Computed values

With r2SCAN meta-GGA, we obtain for lithium scandium silicide (LiScSi₂) (space group Cmcm) a bulk modulus B_0 of 49 GPa.

With r²SCANh, we obtain for BaErAgS3 (space group C2/m) a high-frequency dielectric constant of 5.69, a wavenumber of the lowest optical phonon at the Γ point of 21 cm-1 and a highest phonon frequency at Γ with the non-analytical term correction of 300 cm-1.

Calculations on yttrium tin telluride (Y₂SnTe₄) (space group C2/m) with r²SCAN+rVV10 yield a theoretical density of 5.46 g/cm3, a formation energy with respect to competing phases of 55 meV per atom and an E_coh of 4.40 eV/atom.

Calculations on manganese platinum oxide (MnPt₃O₆) (space group Cmmm) with r²SCAN+U yield a theoretical density of 10.69 g/cm3 and a formation energy with respect to competing phases of -25 meV per atom.

Calculations on the (20-1) surface of ThTa2O7 (space group C2/m) with r2SCAN meta-GGA yield a VBM depth below vacuum of 7.38 eV.

Calculations on C₂SiTi₃ (space group P6₃/mmc) with r2SCAN meta-GGA yield an electrical resistivity of a square nanowire 8 nm wide at 300 K (r2SCAN, with any SOC correction) of 32.6 μΩ cm, a τ_Drude(300 K) of 14.2 fs, an electrical resistivity due to phonon scattering at 77 K in the Ziman approximation, using r2SCAN with any correction for spin-orbit interaction of 1.69 μΩ cm, a Drude plasma frequency calculated with r2SCAN of 4.28 eV, a temperature coefficient of the phonon-limited resistivity at 300 K (r2SCAN, with any spin-orbit correction) of 0.440 % per K and a r2SCAN electrical resistivity anisotropy ratio (max/min, including any SOC correction) of 1.34.

Calculations on BCo₃O₅ (space group Pbam) (compare: mixture) with DFT (PBEsol) yield a PBEsol band gap of 0.00 eV.

Calculations on MgMn6Sn6 (space group P6/mmm) with r2SCAN meta-GGA yield a shear elastic modulus of 43 GPa and an elastic modulus (E) of 105 GPa.

Calculations on a (101) slab of intermetallic Ba₁₁Cd₈Bi₁₄ (space group C2/m) with DFT (PBEsol) (remark: perhaps lowered by a distortion) yield a surface energy of 0.47 J/m^2.

With BSE on r²SCAN, we obtain for PrNHCl (space group P63mc) a N K-edge linear dichroism of 2.30 Mb and a BSE core-exciton binding energy of the first N K-edge peak of 1.2 eV.

With r²SCAN+rVV10, we obtain for holmium aluminum sulfide (Ho₃AlS₆) (space group Cmc2₁) a dn_avg/dP of 10.21 10⁻³ per GPa, a maximum stress-optic coefficient of 4.85 per TPa, a max. AOFM for longitudinal acoustic waves of 7.87 10⁻¹⁵ s³/kg and a maximum Brillouin figure of merit n⁷p²/(ρv) of 410.6 10⁻⁹ m² s/kg.

With r2SCAN meta-GGA, we obtain for intermetallic La₂MnPd₉ (space group P4/mmm) (remark: the magnetic order is undecided) a largest site-resolved magnetic moment of 4.28 μ_B, a volume magnetization μ_0M of 0.00 T, an absolute value of the spin polarization at E_F of 0.00 % and an energy by which FM order is favored over the best competing order of -4 meV per magnetic atom.